Simulation summary

Compound  Symmetry  Case  Method  Calculated band gap [eV]
Lu2BeSe4  No. 227  -  DFT-HSE06  1.02
RbAc2AgPo4  Cmcm  -  r²SCAN+rVV10  1.35
Ag2TiSe3  No. 42  -  HSE06+D3  0.49
Ag2PdBr6  No. 148  -  DFT-HSE06  1.20
Ca2Y2BeN4  I4/mmm  -  DFT-HSE06  1.59
BeCO3  No. 28  start: r²SCAN  GW (G0W0 from r²SCAN)  9.97
KLiWO4  No. 173  -  DFT-HSE06  6.15
LiAsF6  R-3  -  DFT-HSE06  8.41
RbCuHgS2  No. 66  -  r²SCAN+rVV10  0.32
Fe2ScNbO6  No. 1  -  r²SCAN+U  2.05
CsAuBr2Cl  I4/mmm  -  DFT-HSE06  0.76
CuRe2O8  No. 12  -  r²SCAN+rVV10  1.33